DFT results

Formula	Symmetry	System	Method	Remark	Result
tetragonal SnV4Ta3	P4/mmm	neutral tin vacancy, pure-element reservoirs, 32-atom supercell	r2SCAN+SOC	doubtful: it includes the strain energy of another functional's geometry	formation energy 4.33 eV
monoclinic Zn8Cu4Ag	C2/m	neutral silver antisite on the copper site, calculated in a cell of 26 atoms	LDA	-	density of states within about 0.4 eV of the Fermi level 0.205 states/eV per atom
orthorhombic MoTi2C3	Pnma	substitutional scandium impurity at the titanium site (site 1 of 2), 1 out of 16	r2SCAN	-	density of states within about 0.4 eV of the Fermi level 0.307 states/eV per atom
tetragonal CoRh2LaB	P4/mmm	neutral rhodium vacancy, pure-element reservoirs, 30-atom supercell	HSE06	doubtful: it includes the strain energy of another functional's geometry	formation energy 1.26 eV